Calculated properties

Task: estimate the transition-state theory on r2SCAN+rVV10 result for the reaction Hf(NMe2)4 → C8H23HfN4* + H* (by C-H scission; Hf(NMe2)4 = tetrakis(dimethylamido)hafnium) at a full inhibitor layer of 1,2-ethanedithiol (bound by ethanedithiol → C2H4* + 2 S* + H2; 2.0 per nm²), less one molecule per cell, on bare (110) face of tungsten (surface cell area 1.48 nm², p = 10 Pa) (remark: not checked against measurements; with estimated vibrations).
Answer: Arrhenius activation energy of the reaction from the adsorbed state at 250 °C 0.22 eV, log10(A / s⁻¹) for the reaction from the adsorbed state at 250 °C 13.1, log10 of the rate constant from the adsorbed state in s⁻¹ at 250 °C 11.0, log10(k_−1/s⁻¹) for the reverse step at 250 °C 8.5 and log10 of the reactive uptake coefficient at 250 °C 0.0

Task: estimate the r2SCAN+rVV10 result for a loss peak (mostly the O-H stretch of weakly hydrogen-bonded OH bonded to Si) in the infrared difference spectrum (after less before, reacting groups only, field normal to the surface, 20 cm-1 line width) of the step O-H* + SiMe2(NMe2)2 → O-SiMe2(NMe2)* + HNMe2 on α-cristobalite SiO2(101) slab bearing 4.9 single silanols (≡Si-OH) per square nanometer of surface (simulation cell of 1.6 nm²) (remark: such values missed their lab check in r2SCAN+rVV10; the product may have lower forms).
Answer: wave number (harmonic) 3696 cm-1

Q: What does r2SCAN+rVV10 give for a neutral C atom on As's site in clean GaAs (110) facet (surface supercell of 1.35 nm²) (remark: this method missed its lab check)?
A: The E_seg (layer 6 → top layer), negative if favorable is 0.14 eV, the subsurface segregation energy from layer 6 to layer 2, negative if favored is -0.15 eV, the E_seg (layer 6 → layer 3), negative if favorable is 0.10 eV and the layer-6-to-layer-4 segregation energy, negative values favour segregation is -0.04 eV.

Task: estimate the DFT-r2SCAN result for a Zn atom (bonded to 4 O; 3.60 Å from the defect) at an O vacancy holding one H (charge +1; as H on metal; the missing O was bonded to 3 In and 1 Zn; nearest metals Zn at 1.9 Å, In at 2.2 Å, In at 2.4 Å, In at 2.6 Å and In at 3.5 Å) in amorphous In-Ga-Zn-O (In:Ga:Zn = 2:1:1) (remark: not checked against measurements; a learned potential made the glass; without the cell's charged background, about 0.2 eV higher per unit of positive charge; with the core hole its sign may differ).
Answer: initial-state Zn 1s core-level binding energy shift relative to the Zn average in the defect-free film 0.08 eV and change in the atom's initial-state Zn 1s binding energy on introducing the defect -0.09 eV